First-principles data

Compound; Space group; Theory; Remark; Formation enthalpy [eV/atom]
K2BiNbO6; P4/mmm, tetragonal; PBEsol; -; -1.9
SrPbHf2O6; I-42m, tetragonal; AM05; doubtful: it includes the strain energy of another functional's geometry; -3.1